Computed values

| Formula | Space group | System | Theory | Remark | Result |
|---|---|---|---|---|---|
| gas-phase dissociative ionization e⁻ + SnH3(NEt2) → SnH2(NEt2) + H⁺ + 2 e⁻ | - | - | ωB97M-V//ωB97X-D3(BJ) | not checked against measurements | thermochemical threshold energy at 0 K 16.48 eV |
| amorphous SiO2 with 4.1 OH/nm² | - | reaction O-H* + IiPr → O* and (IiPr·H)* (IiPr = 1,3-diisopropylimidazol-2-ylidene), 1.45 nm² supercell | r2SCAN+rVV10 | not checked against measurements; one patch of a glass that a learned potential made; the reference surface relaxed to a lower form; the slab has a lower form | reaction energy (from the separated reactants to the adsorbed products) -2.43 eV |
| Si0.5Ge0.5(100), with OH on each dimer's Si and H on its Ge, on alternate sides of the row, after replacing 3.3 OH per nm² by Cl | - | 1.23 nm² surface cell | r2SCAN+rVV10 | one random arrangement of the alloy | mean Bader charge (added Cl bonded to 1 Si) -0.78 e; mean Cl-Si bond length (added Cl bonded to 1 Si) 2.075 Å |
| the gas-phase protolysis Mo(CH2CHCH2)Cp(CO)2 + CH3OH → Mo(CH2CHCH2)(CH3O)(CO)2 + CpH | - | - | r2SCAN-D4//ωB97X-D3(BJ) | the same calculation in ωB97M-V missed its lab check on transition metals' reaction enthalpies | reaction enthalpy at 298 K 126.2 kJ/mol |
| HCl-covered hydroxylated α-Al2O3(0001) (bridging OH 15.3 nm⁻², HCl 4.4 nm⁻²) | - | reaction HCl(g) → HCl(surface, split or whole), 1.37 nm² surface cell | (RPA+rSE)@PBEsol//r2SCAN+rVV10 | not checked against measurements | mean reaction energy (from zero up to this coverage) -0.56 eV |
| SiF/Rh(211) | - | surface cell area 1.07 nm² | rev-vdW-DF2 | the surface itself rearranges; at best metastable in rev-vdW-DF2; a forced packing, past saturation | work function (13.1 per nm²) 6.54 eV; mean Bader charge per adsorbate (13.1 per nm²) 0.67 e |
| amorphous HfO2 with 6.7 OH/nm² | - | reaction O-[C6H11]* + Hf(NMe2)4 → O-Hf(NMe2)3* + [C6H11]NMe2 (Hf(NMe2)4 = tetrakis(dimethylamido)hafnium) at a full inhibitor layer of 3-hexyne (bound by hexyne + H* → C6H11*; 2.5 per nm²), less one molecule per cell,, in-plane cell area 1.19 nm², pressure of the gas 10 Pa | transition-state theory on ωB97M-V//r2SCAN+rVV10 | not checked against measurements; an unconfirmed saddle; one patch of a glass that a learned potential made; with estimated vibrations | log10 of the rate constant of the reaction from the adsorbed state in s⁻¹ (250 °C) -2.3 |
| zinc blende GaP | F-43m | interstitial iron atom | DD-RSH-CAM | a lower state may be missing; a less sure level; this method missed its lab check on levels | emission width at 300 K (electron capture at charge +2) 0.22 eV |
| gas-phase reaction RuCp(allyl)(CO) + H2 → Ru(allyl)H(CO) + CpH | - | - | CCSD(T)//PBE0-D3(BJ) | not checked against measurements; the saddle lies below the separated products; oxidative addition wasn't searched | activation enthalpy at 298 K (one step, from separated reactants) 201.6 kJ/mol |
| (11-23)[1-100] symmetric tilt grain boundary of hcp Zr | - | - | DFT-r2SCAN | a lower structure may exist | shortest Zr-Zr distance 2.87 Å |
| pair of neutral Cl and Lu atoms in vacuum | - | lowest potential curve found, separated-atom asymptote set to zero | scalar-relativistic ωB97M-V | not checked against measurements | interaction energy (0.7 Å apart) 526.2 eV; interaction energy (0.8 Å apart) 324.6 eV; interaction energy (0.9 Å apart) 203.1 eV; interaction energy (1 Å apart) 128.3 eV; interaction energy (1.1 Å apart) 83.27 eV; interaction energy (1.2 Å apart) 55.12 eV |
| InAl7N8 | Cm | Sn on Al's site, an ordered alloy, on the 2a site with 4 N neighbours at a mean 1.91 Å | r2SCAN with HSE06 band edges | a further charge may be stable; this method missed its lab check | highest stable charge 1 e; lowest stable charge 0.00 e |